Calculated properties

Compound  Space group  System  Theory  Remark  Result
bare monoclinic HfO2(-111)  -  C atom (in C9H24HfN3; bonded to 3 H and N; C-N 1.46 Å) of the adsorbed product of the step Hf(NEtMe)4 → Hf(NEtMe)3* + NEtMe*, coverage 0.76 per nm²  r²SCAN ΔSCF on r²SCAN+rVV10 geometries  its lab check passed, but had no case like this; the product may have lower forms  core-level C 1s binding energy (from the vacuum level of the adsorbate-free surface, calibrated to one measured line) 290.46 eV
Si₂N₂O on (001)-oriented Si  -  Si atom (bonded to 1 O at 1.65 Å and 3 N at 1.75 to 1.80 Å; 3.9 Å into the amorphous Si2N2O from the interface) in a stack  PBEsol ΔSCF on HSE06 geometries  atoms' shifts narrowly missed their lab check; one small model of the interface; the frozen core made Si's shifts 12% too large in test molecules; includes this model's interface dipole  core-level Si 2p binding-energy shift (relative to the mean line inside the Si) 3.24 eV; initial-state part of the Si 2p shift (relative to the mean line inside the Si) 1.72 eV; final-state (screening) part of the Si 2p shift (relative to the mean line inside the Si) 1.52 eV
α-AlF₃(011̄2), six-coordinated site  -  ligand transfer F* + Hhfac → hfac* + HF, which hands hfac to a top Al atom (originally bonded to 6 F), in-plane supercell area: 1.92 nm2  r²SCAN+rVV10  this method missed its lab check on barriers  activation barrier (from the adsorbed state) 1.37 eV; transition-state energy (relative to the separated reactants) -0.52 eV; reverse barrier (from the adsorbed products) 1.67 eV
the gas-phase dissociation LuO⁺ → Lu + O⁺  -  -  ωB97M-V//ωB97X-D3(BJ)  not checked against measurements; includes a large, rough spin-orbit shift; an atom's spin-orbit lowering may be too small  dissociation energy at 0 K 13.55 eV
the gas-phase reaction WF5(OiPr) → WF5 + OiPr  -  -  CCSD(T)//PBE0-D3(BJ)  not checked against measurements  bond dissociation enthalpy at 298 K 405.3 kJ/mol
the reaction Al(CH3CH(CH2)CH3)(N(CH3)2)* → Al(N(CH3)2)* + CH3CH(CH2)CH3* on Al-terminated Al3Ti(110)  -  -  harmonic transition-state theory on RPBE//rev-vdW-DF2  a lower minimum than the products' lies just after the saddle  log10 of the backward rate constant in s⁻¹ (300 °C, per site at unit coverages) 11.3
Fe(C₂H₄NO₂)(H₂O)₄⁺ (aq)  -  octahedral, quintet, ligand bound by 1 amine N and 1 carboxyl O; ligand, in any protonation state: glycinate  B3LYP-D4/C-PCM with no outer waters  -  bond length from Fe to the ligand's carboxyl O 2.059 Å; bond length from Fe to the ligand's amine N 2.198 Å; shortest bond length from Fe to water 2.172 Å; longest bond length from Fe to water 2.197 Å
one Pd atom on free-standing graphene with a 21.8° tilt boundary of pentagons and heptagons  -  -  r²SCAN+rVV10  not checked against measurements; assumes that the spin changes freely  barrier to pass through the sheet from where it lands 6.76 eV
scission of surface-bound CHCC into surface-bound CH and C2 on the Al/Co termination of CoAl(110)  -  -  harmonic transition-state theory on RPBE//rev-vdW-DF2  the barrier may be too low, as DFT didn't follow the whole path  log10 of the forward rate constant in s⁻¹ (200 °C) 5.9; log10 of the forward rate constant in s⁻¹ (300 °C) 7.1; log10 of the forward rate constant in s⁻¹ (400 °C) 8.0
Cl_ads on free-standing monolayer penta-PdS₂  -  -  rev-vdW-DF2  such values missed their lab check  transition level above valence band (+1/0) -0.22 eV; transition level below conduction band (+1/0) 1.51 eV; transition level relative to the vacuum level (+1/0) -6.00 eV
unsupported 5-cation-layer Hf₀.₅Zr₀.₅O₂ (111) slab cleaved from the centrosymmetric orthorhombic Pbcn phase  -  Miller indices referred to a 4.9 × 5.7 × 5.2 Å cell, alternating Hf and Zr planes, 4 H₂O adsorbed per 48 Å² cell on each surface  r²SCAN+rVV10  not checked against measurements; some molecules are loosely bound and turn easily; sensitive to the arrangement of H  mean bond length of OH bound to 2 cations (at the face with the higher vacuum level) 2.16 Å; mean Bader charge of OH bound to 2 cations (at the face with the higher vacuum level) -0.70 e; mean Bader charge of H2O bound to no cations (at the face with the higher vacuum level) -0.01 e; mean bond length of H2O bound to 1 cation (at the face with the higher vacuum level) 2.31 Å; mean Bader charge of H2O bound to 1 cation (at the face with the higher vacuum level) 0.01 e
freestanding anatase-phase (I41/amd) TiO₂ nanosheet with (001) faces and 6 cation layers  -  (2×2) cell, 3 HCl(ads)/57 Å² on each side  r²SCAN+rVV10  not checked against measurements; sensitive to the arrangement of H  magnitude of the difference between its faces' vacuum levels 0.04 eV; change in ionisation energy from the bare film (from the bulk band edge, mean of both faces) 1.22 eV
Cu(111) clean surface  -  reaction Ti(NMe2)4 → Ti(NMe2)3* + NMe2* (dissociative adsorption), 0.88 nm² simulation cell  transition-state theory on r²SCAN+rVV10  this method missed its lab check on barriers; crowded by its periodic images  log10 of the rate constant of crossing the barrier in s⁻¹ (from the adsorbed state, 100 °C) 3.8; log10 of the rate constant of crossing the barrier in s⁻¹ (from the adsorbed state, 200 °C) 5.7; log10 of the rate constant of crossing the barrier in s⁻¹ (from the adsorbed state, 300 °C) 6.9; log10 of the rate constant of crossing the barrier in s⁻¹ (from the adsorbed state, 400 °C) 7.7
gas-phase reaction SbF3 + H2O → SbF2(OH) + HF  -  -  CCSD(T)//PBE0-D3(BJ)  not checked against measurements  reaction enthalpy at 298 K 22.7 kJ/mol
4H-SiC  P6₃mc  Al_C center, most stable geometry for each charge state  HSE06 hybrid DFT  the same atoms are lower as another defect; the spin is unsure; not checked against measurements  transition level above valence band (+1/0) 1.44 eV; pressure coefficient of the transition level's height above the valence band (+1/0) 9 meV/GPa; pressure coefficient of the transition level's depth below the conduction band (+1/0) -7 meV/GPa
interstitial Li in amorphous Ta₂N  -  relaxation started from the biggest holes in the network, averaged over sites  r2SCAN meta-GGA  not checked against measurements; a learned potential made the glass; the glass settled further at some sites  solution energy (against bulk Li) -0.24 eV
wurtzite AlN with B on 20.8% of the cation sites  -  stress-free, one quasi-random Al38B10N48 cell, single domain  r²SCAN+rVV10  this method missed its lab check  piezoelectric constant d33 3.1 pm/V; piezoelectric constant d31 -1.3 pm/V; piezoelectric constant d15 -0.9 pm/V; piezoelectric constant d33,f of a clamped film (along c) 2.37 pm/V
Sn-doped polar orthorhombic (Pca2_1) ZrO₂ with Sn on 3.12% of the cation sites and uncompensated vacancies on 1.56% of the O sites  -  fully relaxed, one Zr₃₁SnO₆₃ SQS, uniform switching through the tetragonal P4_2/nmc structure  HSE06 on r²SCAN+rVV10 geometries  -  calculated band gap (at the transition state) 3.8 eV
β-Ga₂O₃  C2/m  Ni_Ga center, most stable geometry for each charge state  HSE06 hybrid DFT  the supercell may bias an open shell's anisotropy; not checked against measurements  lowest principal value of the elastic dipole (positive if it expands the crystal) (charge -1, Fermi level at the valence band top) 2.6 eV; middle principal value of the elastic dipole (positive if it expands the crystal) (charge -1, Fermi level at the valence band top) 3.1 eV; highest principal value of the elastic dipole (positive if it expands the crystal) (charge -1, Fermi level at the valence band top) 3.2 eV
amorphous SiO₂ surface bearing 4.1 OH groups per nm²  -  reaction Ru(tmm)(CO)3 → Ru(tmm)(CO)2* + CO (Ru(tmm)(CO)3 = tricarbonyl(trimethylenemethane)ruthenium) at a full inhibitor layer of CF3COOH (bound by CF3COOH + OH* → C2O2F3* + H2O; 3.4 per nm²), less one molecule per cell,, 1.45 nm² periodic slab, gas held at 10 Pa  transition-state theory on optB88-vdW//r²SCAN+rVV10  not checked against measurements; an unconfirmed saddle; one patch of a glass that a learned potential made; the slab has a lower form; with estimated vibrations  log10 of the rate constant of the reaction from the adsorbed state in s⁻¹ (250 °C) -4.8
isolated neutral Cs–Ta diatomic system  -  lowest electronic state found, unrestricted calculation  scalar-relativistic CCSD(T)  unlike r2SCAN's  net number of unpaired spins (1.3 Å apart) 0.00; net number of unpaired spins (2.4 Å apart) 4
OH-covered Cu₂O(100) (5.6 bridging OH per nm²), a model for native Cu oxide  -  reaction Hf(OtBu)4 → Hf(OtBu)3* + OtBu* (with further changes of bonds; Hf(OtBu)4 = tetrakis(tert-butoxo)hafnium), 1.43 nm² periodic slab model  rev-vdW-DF2//r²SCAN+rVV10  not checked against measurements; other bonds change too  reaction energy (from the separated reactants to the adsorbed products, with the surface annealed) -0.95 eV
InGaZnO4 (R3m) with Hf on 11.1% of the Ga sites (1.4×10²¹ cm⁻³)  -  crystal with Ga and Zn in separate layers, periodic array of neutral dopants, at the undoped r2SCAN lattice, no spin-orbit coupling  HSE06 on r²SCAN geometries  not checked against measurements  number of free electrons per dopant 1; calculated band gap of the undoped host 2.995 eV
Ru_Pd substitutional impurity in unsupported 2D penta-PdSe₂  -  -  r²SCAN+rVV10  not checked against measurements  formation energy when neutral (from hcp Ru and fcc Pd) 1.72 eV